Calculated properties

DFT-r2SCAN gives PbW<sub>3</sub>O<sub>9</sub> (Cmcm, #63) a V/N of 13.9 A^3/atom.